Calculated properties

* interstitial H in amorphous InGaZnO4, 168-atom sample no. 8: r²SCAN + transition-state theory (remark: a learned potential made the glass; the activation energy is too high, to judge by measurements; corrected for the glass's own relaxation) log D0 (base 10, D0 in cm²/s) from the Arrhenius relation D = D0 exp(-Ea/kT), q = +1, 100 to 400 °C -2.2